DFT results

HSE06+D3(BJ) run on PtNiTe₄ [#10] finished: lowest Γ-point phonon frequency excluding acoustic modes (imaginary reported as negative) = 70.07 cm-1
DFT (PBEsol) run on LaCuAl₅ [#123] finished: lowest Γ-point phonon frequency excluding acoustic modes (imaginary reported as negative) = 111.7 cm-1, e-ph resistivity at 300 K (I ∥ ab) = 17.62 μΩ cm, c-axis resistivity due to electron-phonon scattering at 300 K = 28.91 μΩ cm, dimensionless electron–phonon coupling λel-ph = 0.491, 300 K electron mean free path = 7.607 nm